Simulation summary

compound	space group	system	theory	remark	result
SrAgO2	P4/mmm	neutral Sr vacancy, 32-atom cell, from the pure elements	r2SCAN	-	E_f 7.42 eV
monoclinic AgRhTe₄ (100) surface	#10	5.1 Å film	HSE06	doubtful	electron work function 4.95 eV
PbRuTeO6	P312	(11-20) surface, 10.5 Å film	HSE06	-	computed band-gap energy 1.03 eV
hexagonal FePt₆V₂	#189	-	LDA	not the ground state	magnetic moment 0.30 μB per atom